[MACE-MPA-0 (machine-learned potential)] PdNiSi2 in Pmc21, +1% isotropic strain within the (100) plane: E_strain = 1.333 meV atom⁻¹, average in-plane stress (tensile positive) = 1.604 GPa